According to PET-MAD-S 1.6 (machine-learned potential), AuPd2CuSn2 (space group P-3m1) has an E_form of -0.21 eV atom⁻¹. According to PW91, TaWMo2 (space group F-43m) (remark: doubtful: it includes the strain energy of another functional's geometry) has an E_form of -0.08 eV atom⁻¹. According to r²SCAN, ordered Cd0.5Zn0.5Se (space group P-4m2) has an E_form of -0.78 eV atom⁻¹. At the GGA-PBEsol level, ordered Cs0.5Rb1.5PdC2 (space group Cm) shows an E_form of 0.07 eV atom⁻¹. According to WC, MgGeN2 (space group P3m1) has an E_form of -0.44 eV atom⁻¹. At the r2SCAN+rVV10 level, AgGaTe2 (space group I-42d) (remark: doubtful: it includes the strain energy of another functional's geometry) shows an E_form of -0.30 eV atom⁻¹. Experimentally, it has a formation enthalpy of -140.2 kJ/mol. According to DFT-LDA, half-Heusler LiZnP has an E_form of -0.58 eV atom⁻¹. According to r²SCAN, Ti2AlN MAX phase has an E_form of -1.30 eV atom⁻¹. According to GGA-PBEsol, ordered Ge0.5Si0.5O2 (space group I-4) has an E_form of -2.28 eV atom⁻¹. According to LAK, ordered Sn0.25Si0.75 (space group P3m1) has an E_form of 0.20 eV atom⁻¹. At the revPBE level, CoAgAl3 (space group P3m1) (remark: doubtful: it includes the strain energy of another functional's geometry) shows an E_form of -0.23 eV atom⁻¹. According to revPBE, V2MoB6 (space group R-3m) (remark: doubtful: it includes the strain energy of another functional's geometry) has an E_form of -0.59 eV atom⁻¹. At the r²SCAN level, TaZrC2 (space group I41/amd) shows an E_form of -0.93 eV atom⁻¹. According to DFT-LDA, W3Ru (space group Pm-3m) has an E_form of 0.25 eV atom⁻¹. According to r²SCAN, NiAs-type VP has an E_form of -0.89 eV atom⁻¹. Experiment gives it a formation enthalpy of -255.2 kJ/mol (298 K, relative to red phosphorus). According to r²SCAN, TaIrCo2 (space group P4/mmm) has an E_form of -0.30 eV atom⁻¹. At the MACE-MPA-0 (machine-learned potential) level, ordered Zr0.5Ti0.5N (space group P-6m2) shows an E_form of -1.65 eV atom⁻¹. At the r²SCAN level, TiHfCAs (space group P4/mmm) shows an E_form of -0.49 eV atom⁻¹. According to SCAN, A15 Ta3Si (space group Pm-3n) (remark: doubtful: it includes the strain energy of another functional's geometry) has an E_form of -0.27 eV atom⁻¹. Experiment gives Ta3Si (P42/n) a formation enthalpy of -37 kcal/mol (298 K). At the DFT-LDA level, ilmenite CdSnO3 shows an E_form of -1.72 eV atom⁻¹. At the LAK level, TiWRuC (space group P-6m2) (remark: doubtful: it includes the strain energy of another functional's geometry) shows an E_form of -0.35 eV atom⁻¹. According to GGA-PBEsol, In2AlNAs2 (space group I-4m2) has an E_form of -0.09 eV atom⁻¹. According to GGA-PBEsol, CaB6 (space group Pm-3m) has an E_form of -0.39 eV atom⁻¹. Experiment gives CaB6 (Pm-3m) a formation enthalpy of -28.6 kcal/mol (298 K). According to r²SCAN, ordered MoAs0.5P0.5 (space group P-6m2) has an E_form of -0.49 eV atom⁻¹.